r²SCAN predicts that neutral Sb on the B site (SbB) in trigonal GaBPSb in #156 (36-atom cell) has a calculated gap between filled and empty levels of 0.045 eV.
PBEsol+D3(BJ) gives a neutral Ca vacancy defect (VCa) in orthorhombic CaSn$_{2}$S$_{5}$ in #59 (32-atom cell) a calculated gap between filled and empty levels of 0.177 eV.
HSE12s predicts that a neutral Se vacancy defect (VSe) (next to 4 Pb and 2 Sn) in monoclinic Pb$_{2}$SnS$_{2}$Se in #6 (24-atom cell) has a calculated gap between filled and empty levels of 0.000 eV.
PBEsol gives a Cd atom occupying an Ag lattice site (CdAg) in tetragonal BaAg$_{2}$SiSe$_{4}$ in #121 (25% Cd) a calculated gap between filled and empty levels of 0.000 eV.